Relaxed structures from a DFT study of these cases:
- C on O's site with added H near the interface of amorphous Al2O3 on amorphous InGaZnO4
- C on O's site near the interface of amorphous Al2O3 on amorphous InGaZnO4

They can include metastable forms and reference structures, such as a clean host or a free molecule. Learned potentials proposed many of the starting structures, and made any amorphous part.

A periodic cell (Al52CGa20HIn20O157Zn20, charge -1), relaxed in r2SCAN:
271
Lattice="11 0 0 0 11 0 0 0 25.6374" pbc="T T T"
O 7.599 9.492 0.242
Ga 8.302 3.746 0.329
O 0.295 9.93 0.265
In 2.581 3.953 0.503
Zn 6.926 0.255 0.661
Zn 3.59 0.534 0.698
O 5.736 7.188 0.673
Ga 5.71 5.301 1.097
O 8.986 5.318 1.101
In 3.6 7.516 1.079
O 1.409 7.721 1.128
In 9.432 9.096 1.094
O 5.881 3.228 1.19
In 10.964 6.146 1.17
O 3.854 5.393 1.313
O 3.104 2.207 1.628
O 9.081 2.646 1.617
O 3.38 9.783 1.571
Zn 10.981 2.888 1.661
O 0.424 0.973 1.773
Zn 1.508 9.642 1.849
O 0.94 4.462 2.17
O 5.78 0.282 2.28
O 9.681 7.516 2.541
Ga 5.835 2.089 2.578
O 8.853 10.558 2.551
O 6.42 5.535 2.878
Zn 8.475 5.781 2.974
O 4.357 7.689 3.082
Ga 10.43 0.285 3.151
Ga 2.876 2 3.422
Zn 8.875 2.817 3.533
O 0.453 9.696 3.501
In 4.361 9.868 3.454
O 1.124 6.698 3.677
O 7.188 2.01 3.83
O 4.625 2.652 3.888
Zn 5.027 4.666 4.001
Ga 1.366 4.849 3.957
Ga 10.794 7.939 3.966
O 2.95 0.318 4.096
O 1.65 2.97 4.333
O 9.358 4.506 4.255
Zn 2.946 7.087 4.279
In 6.092 7.312 4.299
In 7.509 10.905 4.258
O 6.132 9.378 4.401
O 10.11 1.431 4.542
O 3.228 5.147 4.549
O 7.973 6.862 5.024
Zn 1.682 10.139 5.013
O 3.044 8.803 5.124
Ga 5.702 2.363 5.525
O 6.193 4.163 5.539
Zn 0.099 2.892 5.62
O 8.855 10.087 5.654
O 10.699 8.058 5.754
O 0.84 4.859 5.852
O 6.589 0.853 5.985
In 8.304 4.941 5.979
O 5.066 6.768 6.082
In 2.773 3.986 6.345
O 4.106 2.27 6.558
Zn 0.315 6.476 6.736
In 8.737 8.204 6.66
O 0.935 10.678 6.711
In 9.881 0.498 6.772
O 9.676 2.631 7.032
In 3.924 8.239 6.951
Zn 2.724 0.859 7.086
O 1.463 2.489 7.136
Zn 5.638 5.338 7.347
O 4.164 10.335 7.33
O 9.443 6.211 7.385
O 1.797 7.593 7.59
In 6.379 10.763 7.713
O 7.414 4.408 7.802
O 7.004 8.73 7.767
Ga 0.855 9.201 7.855
O 3.964 4.462 7.996
O 8.407 0.369 8.309
O 10.134 8.88 8.446
In 8.025 2.531 8.526
Ga 4.349 2.668 8.538
O 6.008 1.849 8.621
In 0.195 3.049 8.736
Zn 8.536 5.48 9.025
O 10.931 0.984 9.146
O 3.287 1.117 9.073
O 4.174 8.26 9.064
O 5.878 6.07 9.214
Ga 3.851 10.151 9.239
O 1.927 9.703 9.346
Zn 2.221 7.538 9.584
In 6.29 8.095 9.649
O 9.431 3.797 9.659
O 5.675 10.33 9.814
Zn 1.582 0.524 9.99
O 1.576 3.912 9.996
Ga 9.944 7.893 10.036
O 8.279 7.045 10.176
In 9.395 0.148 10.283
Ga 4.635 5.26 10.278
O 4.437 3.393 10.363
O 0.429 6.898 10.367
Zn 6.028 1.234 10.52
O 7.936 1.661 10.569
O 3.141 6.348 10.768
Ga 2.774 3.032 11.155
O 9.727 9.325 11.206
O 2.129 1.387 11.597
In 1.075 5.319 11.633
In 9.102 2.926 11.74
O 3.417 9.314 11.797
O 5.391 5.853 11.944
Zn 7.471 6.325 11.941
Ga 4.214 7.43 11.974
O 5.92 8.366 11.968
O 10.173 0.93 12.161
O 5.239 1.11 12.216
O 10.934 3.596 12.336
Zn 5.078 10.225 12.389
O 8.166 4.647 12.451
O 2.679 4.202 12.555
Ga 0.851 1.196 12.884
Ga 9.789 8.972 13.019
O 8.344 7.774 13.177
Ga 2.291 9.079 13.282
Zn 4.311 4.681 13.356
O 0.509 8.286 13.432
O 7.904 2.081 13.546
O 3.219 7.351 13.495
Ga 5.974 2.068 13.574
O 0.385 5.618 13.662
Ga 6.726 8.328 13.829
O 1.547 10.75 13.826
O 6.326 10.087 14.044
Al 10.972 3.961 14.118
Al 7.78 4.182 14.108
C 5.832 3.855 14.216
O 0.537 2.213 14.386
O 9.554 10.103 14.462
Al 0.535 6.99 14.678
In 9.32 1.207 14.815
O 9.348 3.685 14.921
O 7.58 5.721 15.073
O 3.071 9.219 15.11
O 5.182 1.231 15.211
H 5.563 3.481 15.206
O 5.699 7.538 15.236
Al 3.602 7.477 15.325
O 4.006 5.703 15.368
Al 5.773 5.486 15.566
Al 1.922 10.452 15.576
Al 6.22 10.869 15.609
O 2.886 3.356 15.679
O 1.887 6.779 15.739
O 10.145 7.352 15.696
Al 9.785 9.111 15.932
O 0.583 4.225 15.981
Al 2.439 5.046 16.046
Al 1.249 2.488 16.091
O 7.804 0.436 16.197
O 2.377 1.049 16.185
Al 3.98 2.095 16.165
Al 8.557 6.629 16.25
O 8.123 8.499 16.256
O 0.412 9.811 16.367
O 10.511 1.876 16.648
Al 9.768 3.614 16.752
O 5.506 9.767 16.785
Al 6.498 8.248 16.944
O 5.731 4.392 16.967
O 8.068 2.907 17.323
O 9.024 5.203 17.271
O 3.933 7.693 17.302
O 7.004 6.567 17.432
Al 7.275 4.472 17.674
O 2.688 10.225 17.698
Al 7.867 1.234 17.784
O 2.454 5.202 17.823
Al 4.151 9.345 17.831
O 4.211 1.807 17.877
O 1.54 2.571 18.041
Al 0.938 9.616 18.076
Al 2.565 1.035 18.283
Al 2.71 6.869 18.309
O 1.375 7.986 18.542
O 10.364 3.565 18.561
O 6.468 0.591 18.651
Al 10.843 1.816 18.653
Al 1.158 4.31 18.702
O 6.751 8.607 18.743
O 10.213 9.15 18.651
O 9.279 0.854 18.797
O 0.861 0.242 18.857
O 0.169 5.785 19.014
Al 7.276 6.92 19.205
Al 9.476 5.104 19.262
Al 10.735 7.493 19.333
Al 5.103 1.57 19.441
O 7.536 4.805 19.407
O 9.002 6.912 19.436
O 4.522 9.402 19.628
Al 9.456 10.349 19.7
Al 6.364 10.046 19.796
O 3.452 6.756 19.927
O 3.298 0.959 19.966
O 5.967 6.457 20.34
O 5.978 2.85 20.434
O 1.939 4.223 20.36
O 0.452 1.951 20.466
O 7.968 10.234 20.547
Al 4.833 7.808 20.716
Al 0.961 0.236 20.763
Al 6.189 4.682 20.764
O 5.543 0.408 20.877
O 2.061 9.799 20.883
O 9.798 4.731 20.988
Al 3.753 10.516 20.97
Al 2.97 5.498 21.059
O 0.13 7.538 21.063
O 10.422 10.437 21.132
Al 1.324 3.012 21.506
O 6.171 8.829 21.478
O 4.406 4.622 21.646
Al 6.59 1.703 21.806
Al 0.073 5.814 21.838
Al 1.68 8.206 21.807
O 3.616 8.255 22.012
O 8.264 2.363 22.25
O 1.845 6.293 22.162
Al 7.578 9.64 22.157
O 7.2 4.891 22.309
Al 8.873 4.213 22.406
O 2.721 2.48 22.53
O 1.007 0.515 22.572
O 0.476 3.998 22.663
O 3.869 10.943 22.78
Al 4.163 3.417 22.924
Al 10.605 10.273 22.909
O 6.983 0.133 23.015
O 9.053 9.098 23.009
O 5.628 2.445 23.126
O 9.811 5.966 23.125
Al 2.486 0.884 23.341
O 0.777 8.899 23.306
O 5.037 6.454 23.634
Al 4.164 7.925 23.638
Al 6.59 5.773 23.726
Al 5.356 10.841 23.746
Al 9.29 7.487 23.784
Al 8.705 1.735 23.87
O 9.996 0.545 24.212
O 9.322 3.551 24.206
O 7.593 7.178 24.21
Al 0.107 3.948 24.346
O 5.38 9.138 24.268
O 4.078 3.51 24.695
O 2.844 8.062 24.765
O 2.164 0.551 24.998
Al 5.726 2.673 25.024
Al 1.06 8.415 25.032
O 6.705 4.611 25.104
O 5.2 0.84 25.21
O 7.51 1.964 25.181
O 1.009 5.163 25.221
Al 6.579 8.234 25.223
O 10.275 7.689 25.251
O 0.585 2.587 25.363
Al 0.458 0.758 25.536

A periodic cell (Al52CGa20HIn20O157Zn20, charge +3), relaxed in r2SCAN:
271
Lattice="11 0 0 0 11 0 0 0 25.6374" pbc="T T T"
O 7.543 9.469 0.246
Ga 8.284 3.724 0.304
O 0.248 9.906 0.258
In 2.567 3.93 0.516
Zn 6.925 0.243 0.698
Zn 3.535 0.519 0.687
O 5.662 7.181 0.655
In 9.382 9.072 1.047
Ga 5.684 5.298 1.061
O 8.954 5.302 1.077
In 10.925 6.127 1.142
In 3.553 7.49 1.117
O 5.839 3.233 1.179
O 1.372 7.705 1.16
O 3.832 5.358 1.381
O 9.077 2.639 1.614
Zn 10.976 2.893 1.644
O 3.094 2.166 1.695
O 3.283 9.873 1.723
O 0.411 0.967 1.761
Zn 1.414 9.62 1.848
O 0.908 4.479 2.194
O 5.797 0.278 2.403
O 9.598 7.521 2.537
O 8.746 10.599 2.463
Ga 5.731 2.117 2.561
O 6.383 5.585 2.861
Zn 8.417 5.793 2.909
Ga 10.318 0.319 3.061
O 4.275 7.72 3.126
Ga 2.822 2.004 3.48
Zn 8.815 2.895 3.49
O 0.324 9.719 3.493
In 4.223 9.9 3.582
O 7.106 2.141 3.818
O 1.02 6.729 3.776
O 4.565 2.709 3.912
Zn 4.935 4.728 3.9
Ga 1.298 4.884 3.976
Ga 10.663 7.961 3.979
In 7.338 10.924 4.107
O 9.344 4.562 4.245
Zn 2.848 7.13 4.298
In 6.025 7.35 4.296
O 1.615 3.018 4.37
O 2.901 0.44 4.477
O 10.059 1.461 4.486
O 3.177 5.199 4.586
O 5.968 9.422 4.576
O 7.905 6.93 5.042
Zn 1.475 10.089 5.018
O 2.924 8.847 5.179
Ga 5.795 2.481 5.434
O 6.159 4.305 5.506
O 8.682 10.039 5.504
Zn 0.1 2.919 5.63
O 10.637 8.148 5.792
O 6.648 0.957 5.937
O 0.813 4.869 5.928
In 8.278 5.014 5.941
O 5.048 6.86 6.142
In 2.768 4.016 6.338
In 9.741 0.513 6.451
O 4.215 2.357 6.593
In 8.636 8.235 6.624
Zn 2.832 0.87 6.65
Zn 0.268 6.523 6.7
O 0.779 10.726 6.72
In 3.853 8.289 6.97
O 1.57 2.432 7.13
O 9.76 2.583 7.055
Zn 5.689 5.381 7.264
O 9.386 6.297 7.382
O 4.176 10.412 7.376
O 1.726 7.643 7.614
In 6.369 10.791 7.571
O 7.427 4.385 7.782
Ga 0.792 9.262 7.849
O 7 8.82 7.876
O 3.977 4.532 8.004
O 8.419 0.389 8.132
In 8.071 2.519 8.504
Ga 4.395 2.551 8.498
O 10.104 9.035 8.611
O 6.064 1.727 8.661
In 0.26 2.969 8.704
Zn 8.561 5.476 8.996
O 4.109 8.287 9.107
O 3.323 1.153 9.308
O 5.863 6.07 9.258
O 1.921 9.712 9.341
Ga 3.849 10.238 9.264
O 10.87 1.152 9.643
O 9.476 3.799 9.63
Zn 2.206 7.591 9.586
In 6.24 8.078 9.682
Ga 4.366 5.181 9.77
O 1.712 3.813 9.972
In 9.306 10.885 9.959
Zn 1.536 0.422 10.093
Ga 10.013 7.902 10.108
O 8.348 7.064 10.161
O 5.566 10.244 10.157
O 4.465 3.389 10.252
O 0.5 6.88 10.372
Zn 6.126 1.204 10.576
O 8.058 1.511 10.583
O 3.224 6.254 10.818
Ga 2.911 2.726 11.019
O 9.806 9.369 11.291
In 1.072 5.176 11.487
In 9.236 2.861 11.648
O 2.088 1.25 11.72
O 6.152 4.6 11.942
Zn 7.836 6.378 11.94
Ga 4.051 7.548 11.918
O 3.349 9.304 11.924
O 5.893 7.734 11.967
O 5.129 1.331 12.183
O 0.047 3.532 12.293
Zn 4.867 10.47 12.345
O 8.618 4.753 12.465
O 2.795 3.891 12.573
O 10.011 1.117 12.85
C 5.463 4.344 12.929
Ga 0.843 1.253 13.065
Ga 9.786 9.011 13.11
O 8.29 7.853 13.198
H 2.359 3.341 13.278
O 0.525 8.243 13.395
Ga 2.163 9.184 13.364
O 3.309 7.157 13.53
Ga 5.762 2.38 13.559
Zn 3.892 5.273 13.584
O 0.746 5.561 13.581
Ga 6.593 8.345 13.713
O 7.646 2.466 13.767
O 6.099 10.109 13.9
Al 8.122 4.178 14.028
O 1.438 10.768 13.987
Al 0.177 3.978 14.09
O 1.23 2.56 14.283
Al 0.623 6.932 14.622
O 9.511 9.974 14.614
In 9.198 1.115 14.813
O 9.592 3.761 14.864
O 7.427 5.536 14.948
O 3.072 9.2 15.035
O 5.267 1.541 15.221
O 5.726 7.594 15.224
Al 3.607 7.52 15.418
O 4.093 5.728 15.539
O 10.15 7.183 15.539
Al 6.067 10.96 15.495
O 1.933 6.777 15.748
Al 1.958 10.425 15.731
O 3.096 3.448 15.847
Al 5.828 5.741 15.855
Al 9.853 8.949 16.034
O 7.697 0.329 16.112
Al 1.452 2.514 16.099
O 0.707 4.266 16.067
Al 8.573 6.497 16.097
Al 2.426 5.069 16.199
O 2.314 1.009 16.314
O 8.199 8.281 16.343
O 10.594 1.864 16.393
Al 4.591 2.739 16.412
O 0.479 9.613 16.396
O 5.821 4.063 16.622
Al 9.876 3.544 16.696
O 5.485 9.788 16.703
Al 6.529 8.297 16.905
O 8.911 5.083 17.13
O 8.121 2.721 17.197
O 6.721 6.427 17.296
O 3.942 7.689 17.322
Al 7.314 4.214 17.587
Al 7.864 1.071 17.737
O 2.721 10.136 17.652
O 4.326 1.934 17.93
O 2.51 5.223 17.942
Al 4.215 9.338 17.872
O 1.544 2.583 18.067
Al 0.973 9.554 18.122
Al 2.642 1.05 18.169
Al 2.752 6.889 18.415
O 10.309 3.479 18.506
O 6.472 0.488 18.647
O 1.374 7.926 18.608
O 10.192 9.067 18.592
O 9.325 0.748 18.685
Al 10.886 1.761 18.673
Al 1.15 4.294 18.717
O 6.714 8.515 18.681
O 0.891 0.2 18.832
O 0.083 5.72 18.886
Al 7.188 6.788 19.116
Al 9.43 5.023 19.239
O 7.452 4.703 19.278
O 8.92 6.812 19.297
Al 10.684 7.411 19.298
Al 5.127 1.492 19.49
O 4.543 9.337 19.649
Al 9.465 10.275 19.668
Al 6.371 9.953 19.825
O 3.354 0.865 19.88
O 3.464 6.731 20.012
O 5.949 6.372 20.317
O 1.859 4.238 20.398
O 0.44 1.908 20.453
O 5.991 2.787 20.459
O 7.985 10.165 20.526
Al 0.962 0.189 20.739
Al 6.144 4.608 20.788
Al 4.848 7.744 20.788
O 5.571 0.339 20.899
O 2.049 9.752 20.853
O 9.754 4.697 20.958
O 0.092 7.449 21.024
Al 3.747 10.45 20.976
Al 2.944 5.463 21.118
O 10.43 10.372 21.096
Al 1.279 2.976 21.517
O 6.21 8.757 21.462
O 4.38 4.555 21.653
Al 6.595 1.65 21.835
Al 0.049 5.766 21.849
Al 1.65 8.167 21.793
O 3.607 8.276 22.03
O 1.82 6.283 22.202
Al 7.589 9.607 22.16
O 8.256 2.333 22.264
O 7.177 4.85 22.297
Al 8.86 4.182 22.411
O 0.988 0.476 22.547
O 2.681 2.447 22.524
O 0.416 3.967 22.659
O 3.861 10.936 22.777
Al 4.135 3.354 22.936
Al 10.596 10.238 22.889
O 6.99 0.097 23.031
O 9.057 9.067 23.011
O 5.597 2.376 23.146
O 9.767 5.919 23.115
Al 2.459 0.844 23.33
O 0.764 8.862 23.292
O 5.013 6.452 23.584
Al 6.562 5.757 23.702
Al 4.129 7.922 23.66
Al 9.262 7.447 23.776
Al 5.345 10.839 23.762
Al 8.687 1.7 23.882
O 9.992 0.524 24.207
O 9.306 3.519 24.225
O 7.563 7.158 24.209
O 5.35 9.131 24.262
Al 0.089 3.925 24.353
O 4.047 3.468 24.707
O 2.827 8.066 24.814
O 2.134 0.509 24.988
Al 5.705 2.644 25.031
Al 1.035 8.393 25.026
O 6.672 4.599 25.09
O 7.489 1.945 25.198
O 0.998 5.139 25.226
O 10.259 7.652 25.24
Al 6.535 8.215 25.208
O 5.188 0.805 25.265
O 0.596 2.572 25.368
Al 0.429 0.738 25.516

A periodic cell (Al52CGa20HIn20O157Zn20, charge +3), relaxed in r2SCAN:
271
Lattice="11 0 0 0 11 0 0 0 25.6374" pbc="T T T"
O 7.562 9.471 0.233
O 0.263 9.905 0.241
Ga 8.298 3.727 0.314
In 2.578 3.932 0.532
Zn 6.968 0.248 0.698
Zn 3.561 0.521 0.696
O 5.686 7.187 0.678
In 9.398 9.064 1.046
Ga 5.699 5.301 1.079
O 8.975 5.299 1.091
In 3.568 7.489 1.113
O 5.868 3.228 1.184
In 10.945 6.123 1.169
O 1.385 7.706 1.159
O 3.846 5.362 1.378
O 9.085 2.638 1.624
Zn 10.987 2.886 1.645
O 3.11 2.166 1.697
O 3.307 9.861 1.712
O 0.42 0.959 1.752
Zn 1.432 9.629 1.832
O 0.935 4.458 2.208
O 5.831 0.269 2.403
O 8.757 10.603 2.442
O 9.62 7.514 2.539
Ga 5.775 2.107 2.561
O 6.399 5.57 2.881
Zn 8.432 5.792 2.926
Ga 10.329 0.31 3.054
O 4.29 7.699 3.131
Ga 2.863 2.009 3.483
Zn 8.859 2.89 3.51
O 0.34 9.708 3.475
In 4.233 9.875 3.576
O 7.143 2.12 3.839
O 1.04 6.697 3.771
O 4.613 2.7 3.903
Zn 4.981 4.706 3.944
Ga 1.323 4.855 4.001
Ga 10.691 7.947 3.979
In 7.347 10.886 4.108
O 9.377 4.563 4.256
Zn 2.865 7.107 4.298
In 6.024 7.329 4.338
O 1.649 2.996 4.391
O 2.917 0.426 4.453
O 10.088 1.465 4.474
O 3.215 5.178 4.608
O 5.967 9.402 4.582
O 7.922 6.919 5.043
Zn 1.48 10.063 5.012
O 2.938 8.832 5.167
Ga 5.886 2.456 5.42
O 8.733 9.984 5.428
O 6.211 4.29 5.556
Zn 0.189 2.885 5.698
O 10.685 8.124 5.788
O 6.707 0.92 5.98
O 0.883 4.851 5.963
In 8.326 5.029 5.957
O 5.026 6.816 6.175
In 9.736 0.475 6.394
In 2.839 4.027 6.382
Zn 2.884 0.856 6.545
O 4.282 2.353 6.518
In 8.687 8.217 6.624
Zn 0.342 6.517 6.737
O 0.756 10.712 6.684
In 3.852 8.301 6.977
O 9.903 2.487 7.123
O 1.693 2.396 7.159
Zn 5.758 5.39 7.335
O 4.137 10.476 7.336
O 9.464 6.29 7.383
O 1.763 7.651 7.637
In 6.416 10.77 7.648
O 7.533 4.403 7.82
O 7.045 8.761 7.827
Ga 0.808 9.265 7.834
O 8.491 0.371 8.12
O 4.078 4.375 8.163
Ga 4.529 2.526 8.376
In 8.192 2.524 8.512
O 10.128 9.01 8.613
O 6.184 1.866 8.702
In 0.418 2.737 8.803
Zn 8.727 5.444 9.015
O 4.133 8.342 9.087
O 5.841 6.116 9.245
Ga 3.859 10.29 9.217
O 1.961 9.773 9.251
O 3.49 1.326 9.403
O 9.655 3.741 9.63
Zn 2.274 7.687 9.68
In 6.234 8.129 9.674
O 5.713 10.353 9.749
O 0.125 1.003 9.935
Ga 4.431 5.188 9.905
In 9.429 10.861 9.916
O 1.798 3.795 10.024
Ga 9.998 7.854 10.111
O 8.357 6.977 10.201
O 0.524 6.891 10.349
Zn 6.248 1.151 10.575
O 8.188 1.482 10.558
Zn 1.663 10.98 10.688
Ga 3.01 2.594 10.798
O 4.572 3.566 10.768
O 3.183 6.254 10.851
O 9.781 9.331 11.274
In 1.19 5.232 11.483
In 9.365 2.84 11.622
O 3.06 9.752 11.724
O 2.209 1.402 11.862
Zn 7.612 6.221 11.925
O 5.689 8.435 11.937
Ga 4.342 7.092 12.144
O 5.37 1.075 12.221
O 5.659 5.833 12.212
O 0.124 3.593 12.372
O 8.256 4.469 12.356
Zn 4.877 10.265 12.352
Zn 5.04 4.131 12.776
O 10.075 1.182 12.89
Ga 0.873 1.318 13.07
O 8.255 7.726 13.144
Ga 9.758 8.897 13.066
O 3.024 3.925 13.251
Ga 2.268 9.246 13.317
O 0.543 8.36 13.358
O 0.737 5.691 13.503
O 3.258 7.549 13.475
Ga 5.904 2.169 13.625
Ga 6.643 8.408 13.709
H 3.362 2.037 13.99
O 7.742 2.314 14.015
Al 8.03 4.082 14.037
O 6.259 10.15 14.032
O 1.413 10.839 14.011
Al 0.218 4.141 14.123
C 2.863 2.993 14.162
O 1.431 2.646 14.313
Al 0.689 7.057 14.543
O 9.43 9.878 14.561
In 9.178 0.956 14.79
O 9.598 4.013 14.857
O 7.402 5.499 14.953
O 3.107 9.337 15.099
O 5.758 7.621 15.212
O 5.331 1.433 15.34
Al 3.637 7.593 15.328
O 4.091 5.796 15.399
O 3.205 3.397 15.536
O 10.194 7.207 15.458
Al 6.166 10.895 15.621
O 1.948 6.886 15.708
Al 1.915 10.477 15.723
Al 5.777 5.762 15.786
O 0.864 4.312 15.94
Al 8.649 6.446 15.948
Al 2.508 5.184 16.018
Al 9.825 8.929 16.014
O 10.494 1.968 16.226
Al 1.238 2.517 16.218
O 7.798 0.257 16.257
O 2.212 1.083 16.339
Al 4.68 2.697 16.399
O 8.21 8.173 16.365
O 0.413 9.688 16.409
O 5.746 4.09 16.623
Al 9.645 3.531 16.688
O 5.522 9.752 16.786
Al 6.523 8.224 16.934
O 8.876 5.144 17.146
O 8.002 2.804 17.214
O 3.933 7.718 17.29
O 6.6 6.362 17.354
Al 7.214 4.374 17.595
O 2.694 10.204 17.678
Al 7.853 1.142 17.793
O 2.544 5.22 17.803
O 4.247 2.012 17.936
Al 4.174 9.352 17.851
O 1.479 2.633 18.074
Al 0.945 9.598 18.132
Al 2.604 1.073 18.187
Al 2.743 6.899 18.337
O 10.249 3.494 18.456
O 6.432 0.554 18.645
O 1.362 7.949 18.559
O 10.189 9.109 18.635
Al 1.191 4.368 18.666
O 6.747 8.506 18.708
O 9.316 0.84 18.751
Al 10.851 1.837 18.844
O 0.862 0.26 18.866
O 0.093 5.738 18.855
Al 9.428 5.044 19.235
Al 7.193 6.794 19.151
O 7.449 4.737 19.312
O 8.932 6.822 19.335
Al 10.683 7.436 19.292
Al 5.094 1.54 19.496
O 4.535 9.364 19.63
Al 9.46 10.321 19.691
Al 6.359 9.972 19.808
O 3.325 0.91 19.893
O 3.453 6.745 19.947
O 1.895 4.265 20.35
O 5.94 6.393 20.35
O 0.449 1.949 20.536
O 5.976 2.814 20.466
O 7.967 10.218 20.522
Al 4.838 7.772 20.75
Al 0.975 0.204 20.78
Al 6.141 4.632 20.805
O 5.544 0.366 20.89
O 9.786 4.687 20.948
O 2.061 9.766 20.851
O 0.11 7.463 21.01
Al 3.758 10.485 20.971
Al 2.962 5.501 21.091
O 10.424 10.416 21.118
O 6.196 8.791 21.446
Al 1.333 3.043 21.526
O 4.376 4.582 21.66
Al 6.589 1.664 21.837
Al 0.059 5.787 21.848
Al 1.661 8.177 21.789
O 3.611 8.251 22.02
O 1.832 6.296 22.183
Al 7.581 9.625 22.15
O 8.259 2.345 22.256
O 7.184 4.864 22.305
Al 8.864 4.202 22.403
O 2.704 2.461 22.529
O 1.013 0.459 22.578
O 0.469 4.021 22.667
O 3.87 10.938 22.782
Al 10.597 10.241 22.907
O 6.977 0.109 23.021
Al 4.147 3.387 22.952
O 9.05 9.077 23.001
O 9.763 5.937 23.092
O 5.609 2.408 23.15
Al 2.481 0.859 23.346
O 0.76 8.851 23.286
O 5.015 6.437 23.625
Al 6.573 5.759 23.719
Al 4.136 7.909 23.654
Al 9.264 7.459 23.774
Al 5.35 10.829 23.77
Al 8.707 1.722 23.874
O 9.997 0.532 24.206
O 9.326 3.535 24.21
O 7.57 7.162 24.213
O 5.356 9.122 24.26
Al 0.109 3.938 24.356
O 4.058 3.471 24.723
O 2.833 8.062 24.806
O 2.157 0.525 25.003
Al 5.721 2.647 25.035
Al 1.041 8.383 25.022
O 6.691 4.604 25.104
O 7.511 1.954 25.192
O 1.009 5.147 25.242
O 10.266 7.648 25.238
Al 6.543 8.216 25.215
O 5.21 0.806 25.266
O 0.602 2.576 25.362
Al 0.444 0.741 25.513
